the study of adsorption in BEEF-vdW (on RPBE's structures) gives the (100) face of ZrTa3C4 (I4/mmm) a BEEF-vdW ensemble uncertainty in the H adsorption energy of 0.21 eV.

RPBE predicts that the (100) face of ScCoAl (Amm2) has a ΔE_ads of undissociated N2 at the RPBE level of -1.24 eV.

r2SCANh gives In15AlSb16 (Cm) a magnetic moment per atom of 0.0 μ_B/atom.

G0W0 with the Bethe-Salpeter equation (from r2SCAN) predicts that BaSrO2 (R-3m) has a calculated G0W0+BSE optical gap of 4.20 eV, a G0W0-BSE energy of the first direct exciton of 4.20 eV and a calculated exciton binding energy included in the optical gap of 0.43 eV.

RPBE predicts that the (102) face of Co2ZnSi (P4/mmm) has an E_ads(H) from RPBE of -0.50 eV, a ΔE_OH* (RPBE) of -0.13 eV and a RPBE adsorption energy difference ΔE_H − ΔE_OH of -0.37 eV.

r2SCAN+U+rVV10 gives the (121) surface of VO (Pmmn) a γ_surf of 2.3 J/m^2.

the study of a defect (r2SCAN, against HSE06's band edges) gives a substitutional As impurity at the S site (As_S) in thulium(III) sulfide (P2_1/m) a formation energy of the defect with the Fermi level at mid-gap, under growth conditions that favour it of 1.11 eV.

r2SCAN predicts that the (0001) face of dihafnium nitride (P-3m1) has a work function of 4.7 eV.

HSE06 predicts that K4Hf5O12 (P-3m1) has a calculated band-gap energy of 4.8 eV.

r2SCAN gives the (100) face of CaPd5As2 (Immm) a γ_surf of 1.0 J/m^2.

r2SCAN+rVV10 predicts that the (100) surface of RbGa3 (I-4m2) has a γ_surf of 0.7 J/m^2.

r2SCAN predicts that Ag2CdSiSeS3 (Cm) has a compression modulus of 59 GPa.

r2SCAN predicts that the (103) surface of ScIrCu (Imma) has a work function of 4.0 eV.

r2SCAN with the RPA's correction predicts that a neutral O vacancy (V_O) in Ag2MgGeO4 (I-4) has an O vacancy formation energy with RPA correction of 3.43 eV.

r2SCAN gives Zr2NbC3 (Pnma) a formation energy from the elements of -0.9 eV/atom.

r2SCAN+rVV10 gives GaSiO3 (P-31m) a volume per atom of 11 A^3/atom.

r2SCAN gives RbSr2Nb3O10 (P4/mbm) a ρ of 4.98 g cm⁻³, an energy above the convex hull of competing phases of -18 meV atom⁻¹ and an E_coh of 6.32 eV/atom.

r2SCAN predicts that a neutral O vacancy (V_O) in Ba2ScIrO6 (Fm-3m) (oxygen-rich environment) has a formation enthalpy of 3.8 eV.

r2SCAN gives the (010) surface of CoNi3Si4 (Pm) (remark: on the NiSi side of (010), with the saddle 0.47 eV below the gas) a kinetic barrier to dissociative adsorption of NH3 gas with the r2SCAN meta-GGA of 0.00 eV.

r2SCAN predicts that Dy3S2 (R-3m) has a compression modulus of 80 GPa.

r2SCAN+rVV10 gives the (111) surface of Ba2MnTe3 (Pnma) a γ_surf of 0.6 J/m^2.

r2SCAN predicts that NaPt4Ge4 (I422) has a ρ of 10.40 g cm⁻³, an energy above the convex hull of competing phases of 20 meV atom⁻¹, an E_coh of 4.84 eV/atom and a D(E_F) of 0.15 per eV per atom.

HSE06+MBD-FI (on r2SCAN+rVV10's structures) predicts that NaCHN4·H2O (Pmma) (scheme: MBD-FI, parts: layers) (remark: unreliable with an alkali metal) has an interlayer binding energy (HSE06+MBD-FI) of 52.9 meV/Å².

PBEsol gives LaNi2In2 (C2/m) a calculated band-gap energy of 0.0 eV.